{"compound": "Ti3PtSe6", "space_group": "R-3, rhombohedral", "method": "TM", "remark": "doubtful: the average over energy may be far from the value at the Fermi level itself, and can even change the other way", "density of states within about 0.4 eV of the Fermi level [states/eV per atom]": 0.536}
{"compound": "Ga2Al3N4P", "space_group": "R3m, rhombohedral", "method": "r²SCAN+D4+SOC", "density of states within about 0.4 eV of the Fermi level [states/eV per atom]": 0.065}
{"compound": "CsCl-type LaAg", "space_group": "Pm-3m", "method": "AM05", "density of states within about 0.4 eV of the Fermi level [states/eV per atom]": 1.133}
{"compound": "Fr2KCdF6", "space_group": "I4/m", "system": "neutral F vacancy (site 2 of 2), 30-atom cell", "method": "HISS", "remark": "doubtful: a label or description may not fit the structure that was computed", "density of states within about 0.4 eV of the Fermi level [states/eV per atom]": 0.462}
{"compound": "Pd3In", "space_group": "Pmmn", "method": "HSE06", "density of states within about 0.4 eV of the Fermi level [states/eV per atom]": 0.285}
{"compound": "Pd3Au3Ga2", "space_group": "P-62m, hexagonal", "system": "nickel incorporated on the palladium sublattice, sublattice concentration 1/9", "method": "EV93", "density of states within about 0.4 eV of the Fermi level [states/eV per atom]": 0.405}
{"compound": "Zr3RuAl3Ge2", "space_group": "P31m", "method": "MS2", "density of states within about 0.4 eV of the Fermi level [states/eV per atom]": 0.520}
{"compound": "Pb2CdS2Se", "space_group": "I4/mmm, tetragonal", "method": "r²SCAN", "density of states within about 0.4 eV of the Fermi level [states/eV per atom]": 0.051}
{"compound": "Y3RuAl3Sn2", "space_group": "P31m", "system": "neutral Y vacancy, 27-atom cell", "method": "HSE06", "density of states within about 0.4 eV of the Fermi level [states/eV per atom]": 0.335}
{"compound": "BaCa2Au2", "space_group": "Cmc2_1, orthorhombic", "system": "neutral calcium vacancy (4-fold site), 30-atom supercell", "method": "BEEF-vdW", "density of states within about 0.4 eV of the Fermi level [states/eV per atom]": 0.742}
{"compound": "Sr10Bi4O3", "space_group": "I4/mmm, tetragonal", "system": "neutral strontium vacancy (site 2 of 4), 34-atom supercell", "method": "PBEsol", "remark": "doubtful", "density of states within about 0.4 eV of the Fermi level [states/eV per atom]": 0.332}
{"compound": "CrZrCN", "space_group": "R3m, rhombohedral", "system": "hafnium incorporated on the zirconium sublattice, 25% Hf-doped", "method": "rMGGAC", "remark": "not the ground state", "density of states within about 0.4 eV of the Fermi level [states/eV per atom]": 0.210, "spin polarisation near the Fermi level [%]": 55.27, "net spin moment of the cell [μB]": 11.19, "largest spin moment on one atom [μB]": 2.818}
{"compound": "Ru5NiAl6", "space_group": "P4/mmm, tetragonal", "method": "PBEsol", "density of states within about 0.4 eV of the Fermi level [states/eV per atom]": 0.642}
{"compound": "Bi2Te3-type In2Te3", "system": "silicon incorporated on the tellurium sublattice (6-fold site), sublattice concentration 1/21", "method": "rVV10", "density of states within about 0.4 eV of the Fermi level [states/eV per atom]": 0.519}
{"compound": "TaNb5V2C4", "space_group": "Pm, monoclinic", "system": "neutral tantalum-on-niobium antisite defect (site 1 of 5), 24-atom supercell", "method": "HSE06", "density of states within about 0.4 eV of the Fermi level [states/eV per atom]": 0.289}
{"compound": "TiNi2Si2", "space_group": "I4/mmm, tetragonal", "system": "aluminum incorporated on the silicon sublattice, 5.56% Al-doped", "method": "PBEsol", "density of states within about 0.4 eV of the Fermi level [states/eV per atom]": 0.688}
{"compound": "rock-salt InAs", "space_group": "Fm-3m, cubic", "system": "silicon incorporated on the indium sublattice, 6.25% Si-doped", "method": "MS-B86bl", "remark": "doubtful: the k-mesh, or the interpolation on it, may be too coarse", "density of states within about 0.4 eV of the Fermi level [states/eV per atom]": 0.506}
{"compound": "BaFeSi3", "space_group": "I4mm", "method": "vdW-DF2", "density of states within about 0.4 eV of the Fermi level [states/eV per atom]": 0.820}
{"compound": "Hf4Nb2TiC7", "space_group": "Imm2, orthorhombic", "system": "neutral carbon vacancy (site 6 of 7), 28-atom supercell", "method": "r²SCAN", "density of states within about 0.4 eV of the Fermi level [states/eV per atom]": 0.228}
{"compound": "Nb2AlC MAX phase", "method": "WC", "density of states within about 0.4 eV of the Fermi level [states/eV per atom]": 0.376}
{"compound": "Sc4AuZnGa2", "space_group": "R-3m, rhombohedral", "system": "neutral gallium vacancy, 32-atom supercell", "method": "optB88-vdW", "density of states within about 0.4 eV of the Fermi level [states/eV per atom]": 0.838}
{"compound": "Zr4Ta2C5", "space_group": "C2/m", "method": "HSE06", "density of states within about 0.4 eV of the Fermi level [states/eV per atom]": 0.236}
{"compound": "MnFe4CoNi2", "space_group": "P2/m, monoclinic", "method": "r²SCAN", "density of states within about 0.4 eV of the Fermi level [states/eV per atom]": 0.860, "spin polarisation near the Fermi level [%]": -52.53, "largest spin moment on one atom [μB]": 2.981}
{"compound": "Ag9Al2Sn", "space_group": "P4/mmm, tetragonal", "method": "r²SCAN+SOC", "density of states within about 0.4 eV of the Fermi level [states/eV per atom]": 0.282}